## aqueous cleavage of the Si-H bond of Si(OH)-H on an edge of a ten-atom cage cut from silicon and capped with H, as on a (100) face (a cluster model of silicon) by HF2⁻, microsolvated by 3 extra waters, 1 mol/L etchant, associative route
ωB97M-V/C-PCM//B3LYP-D4 results
remark: this method missed its lab check
Gibbs energy barrier at 25 °C (largest rise from the reactants or any minimum reached first): 87.1 kJ/mol
log10 of the Eyring rate per bond in s⁻¹ (25 °C, 1 mol/L of etchant): -2.5

## the aqueous oxidation of the Si-H bond of Si(SiH3)2F-H (a cluster model of silicon) by H2O2 with HF, 3 further explicit waters, etchant at 1 mol/L, its parts already together, an alternative to the lowest path found, multistep oxidation
ωB97M-V/C-PCM//B3LYP-D4 results
remark: this method missed its lab check
Gibbs energy barrier at 25 °C (largest rise from the reactants or any minimum reached first): 110.6 kJ/mol

## aqueous-phase peracetic acid oxidation of the Si-Ge bond in a SiH<sub>2</sub>(OH)-Ge(SiH<sub>3</sub>)<sub>3</sub> cluster representing SiGe, +3 explicit H2O, 1 M etchant, 1-step oxidation, alternative to the lowest route found
r²SCAN-D4/SMD//B3LYP-D4 results
remark: this method missed its lab check; ωB97M-V's barriers for Ge and SiGe are far above those from measured etch rates
Gibbs energy barrier at 25 °C (largest rise from the reactants or any minimum reached first): 60.2 kJ/mol

## aqueous-phase H<sub>2</sub>PO<sub>4</sub>⁻ attack cleaving the B–O linkage of a B(OH)<sub>2</sub>-OSi(OH)<sub>3</sub> cluster representing borosilicate glass, microsolvated by 3 extra waters, 1 mol/L etchant, associative route
ωB97M-V/SMD//B3LYP-D4 results
remark: this method missed its lab check
Gibbs energy barrier at 25 °C (largest rise from the reactants or any minimum reached first): 37.0 kJ/mol
log10 of the Eyring rate per bond in s⁻¹ (25 °C, 1 mol/L of etchant): 6.3
log10 of the second-order Eyring rate constant per bond in L mol⁻¹ s⁻¹ (25 °C, dilute limit): 6.9

## the aqueous cleavage of the Si-O bond of Si(NH2)2(OH)-OSiH3 (a cluster model of silicon oxynitride) by acid hydrolysis with H3O⁺, 3 further explicit waters, etchant at 1 mol/L, associative path
LC-ωPBE-D3(BJ)/SMD//B3LYP-D4 results
remark: this method missed its lab check; probably overstates the barrier, as another protonated group would leave first
Gibbs energy barrier at 25 °C (largest rise from the reactants or any minimum reached first): 57.8 kJ/mol
log10 of the Eyring rate per bond in s⁻¹ (25 °C, 1 mol/L of etchant): 2.7

## Si–O bond cleavage in Si(OH)<sub>3</sub>-OSi(OH)<sub>3</sub> (a cluster model of SiO<sub>2</sub>) by HF in aqueous solution, microsolvated by 3 extra waters, 1 mol/L etchant, associative route
PBE0-D3(BJ)/SMD//B3LYP-D4 results
remark: this method missed its lab check
Gibbs energy barrier at 25 °C (largest rise from the reactants or any minimum reached first): 54.5 kJ/mol
log10 of the Eyring rate per bond in s⁻¹ (25 °C, 1 mol/L of etchant): 3.3

## Si–O bond cleavage in Si(OH)<sub>3</sub>-OSi(OH)<sub>3</sub> (a cluster model of SiO<sub>2</sub>) by HCl in aqueous solution, 3 extra explicit H2O, preassociated etchant at 1 mol/L, alternative to the lowest path found, direct route, no adduct
PBE0-D3(BJ)/SMD//B3LYP-D4 results
remark: this method missed its lab check
Gibbs energy barrier at 25 °C (largest rise from the reactants or any minimum reached first): 94.2 kJ/mol

## hydrolytic Si–N scission mediated by aqueous NH<sub>3</sub> in a SiF<sub>3</sub>-N(SiH<sub>3</sub>)<sub>2</sub> cluster representing silicon nitride, microsolvated by 3 extra waters, 1 mol/L etchant, associative route
r²SCAN-D4/SMD//B3LYP-D4 results
remark: this method missed its lab check; ωB97M-V's Si-N barriers are far below those from measured etch rates
Gibbs energy barrier at 25 °C (largest rise from the reactants or any minimum reached first): 45.9 kJ/mol
log10 of the Eyring rate per bond in s⁻¹ (25 °C, 1 mol/L of etchant): 4.7